[r²SCAN ΔSCF on r²SCAN+rVV10 geometries] clean Ge(100)-p(2×2) with buckled dimers, surface Ge atom (bonded to 3 Ge, and to Cl of the adsorbate; 0.6 Å below the adsorbate-free surface's top heavy atom) beside intact adsorbed AlMe2Cl, 0.78 nm⁻² coverage (remark: its lab check passed, but had no case like this; a 3p hole stands in for the 3d one; at best metastable, as a reacted form is lower): core-level Ge 3d5/2 binding energy (from the vacuum level of the adsorbate-free surface, calibrated to one measured line) = 34.16 eV, core-level Ge 3d5/2 binding-energy shift (relative to the substrate's own line) = 0.36 eV, initial-state part of the Ge 3d5/2 shift (relative to the substrate's own line) = 0.26 eV, final-state (screening) part of the Ge 3d5/2 shift (relative to the substrate's own line) = 0.10 eV